With ωB97M-V//ωB97X-D3(BJ), we obtain for the gas-phase reaction of CpRu(CO)2Et with SiH(CH3)3 to give CpRu(CO)2H and Si(CH2CH3)(CH3)3 a Eckart tunneling factor at the highest transition state (100 °C) of 1, a Eckart tunneling factor at the highest transition state (200 °C) of 1, a Eckart tunneling factor at the highest transition state (300 °C) of 1 and a Eckart tunneling factor at the highest transition state (400 °C) of 1. With HSE06, we obtain for a complex of F in an interstitial position and F on the O site in monoclinic zirconium(IV) oxide [No. 14] (charge -1, spin 1/2, on the O site with 3 Zr at a mean 2.09 Å, about C1 symmetry, nucleus: Zr with 7 O at 2.05 to 2.21 Å, 4.08 Å from the atom with the most spin) a net spin on the atom (in its Voronoi cell) of 0.009 electrons, a net s spin on the atom (in its PAW sphere) of 0.002 electrons and a net d spin on the atom (in its PAW sphere) of 0.007 electrons. Calculations on a shorted capacitor of wurtzite Al0.67Sc0.33N (0001) on Pt(111) and under W-ended WN(0001) (8 cation planes thick, ordered alloy with zigzag chains of the rarer cation, fcc Pt and NiAs-type WN strained to fit the film, abrupt single-domain model, polarized away from the top interface, at the interface that the polarization points toward) with r2SCAN+rVV10 (remark: not checked against measurements) yield a distance from the film's outermost cations to the electrode's first plane of 2.41 Å, a buckling of the electrode's first plane of 0.10 Å, a Bader charge of the nearer half of the electrode of -5.54 e/nm², a mean Bader charge of the film's outermost N of -2.18 e and a greatest height of the film's N beyond its outermost cations of -0.50 Å. With LAK on r2SCAN geometries, we obtain for an O atom (bonded to 1 In, 2 Ga and 1 Zn; 4.00 Å from the defect) at an O vacancy holding two H (charge +2; as one H on metal and a hydroxyl; the missing O was bonded to 2 In and 1 Ga; nearest metals In at 2.0 Å, In at 2.1 Å, Ga at 2.8 Å, Ga at 3.0 Å and Ga at 3.4 Å) in amorphous oxide with a metal composition of In:Ga:Zn = 3:2:1 (remark: such values missed their lab check; a learned potential made the glass) a quadrupole coupling C_Q of ¹⁷O of -3.32 MHz. With r2SCAN+rVV10, we obtain for the reaction HF(g) → F(surface) + 1/2 H2(g) on initially clean Rh(111) after adsorption of 24.1 F atoms per nm² (0.75 nm^2 surface supercell) (remark: this method missed its lab check; a rebuilt layer, which a real surface needn't reach; r2SCAN+rVV10's magnetism here may be an artefact) a mean reaction energy (from zero up to this coverage) of 0.44 eV. Calculations on a Ga atom (with a share of the trapped electrons; neighbours O at 1.91, 1.93 and 1.94 Å; nearest metal Zn at 2.37 Å; 4.08 Å from the defect) at an O vacancy holding one H (charge -1; as H on metal; the missing O was bonded to 2 Ga and 2 Zn; nearest metals Ga at 1.6 Å, Ga at 2.1 Å, Zn at 2.4 Å, Zn at 3.3 Å and Zn at 3.4 Å) in a-GaZnO (Ga:Zn = 2:1) with LAK on r2SCAN geometries (remark: such values missed their lab check; a learned potential made the glass; metals trap two of the electrons; includes a lasting rearrangement of the glass) yield a quadrupole coupling C_Q of ⁷¹Ga of -31.9 MHz and a field-gradient asymmetry η of 0.48. With r2SCAN ΔSCF, we obtain for an O atom (neighbours In at 2.08 Å (which has 5 O), In at 2.14 Å (5 O), In at 2.17 Å (5 O); 3.99 Å from the defect) at interstitial H (charge -1; as H on metal; nearest metals In at 1.9 Å, In at 2.0 Å, Zn at 2.7 Å, In at 2.9 Å and In at 3.5 Å) in a-InZnO (In:Zn = 5:1) (remark: not checked against measurements; a learned potential made the glass; usually not the lowest form at this charge; includes a lasting rearrangement of the glass; without the cell's charged background, about 0.2 eV higher per unit of positive charge) a core-level O 1s binding-energy shift (relative to its element's mean in the defect-free film) of -0.34 eV. With transition-state theory with Eckart tunneling on PW6B95-D3(BJ)//ωB97X-D3(BJ), we obtain for the homogeneous gas-phase protolytic reaction between WOF4 and HBr producing WOBrF3 and HF (remark: the same calculation in ωB97M-V missed its lab check on rates) a log10 of the rate constant in cm³ molecule⁻¹ s⁻¹ (100 °C, high-pressure limit) of -20.4, a log10 of the rate constant in cm³ molecule⁻¹ s⁻¹ (200 °C, high-pressure limit) of -18.9, a log10 of the rate constant in cm³ molecule⁻¹ s⁻¹ (300 °C, high-pressure limit) of -17.8 and a log10 of the rate constant in cm³ molecule⁻¹ s⁻¹ (400 °C, high-pressure limit) of -17.1.